DFT results

amorphous InGaZnO4 with a low mass density of 5.24 g cm⁻³, O atom (bonded to 1 In and 2 Ga at 1.83 to 2.07 Å), pristine, quenched model 4 by DFT-r2SCAN (remark: such values missed their lab check; a learned potential made the glass) => ¹⁷O QCC (C_Q) 4.68 MHz, EFG asymmetry parameter η 0.50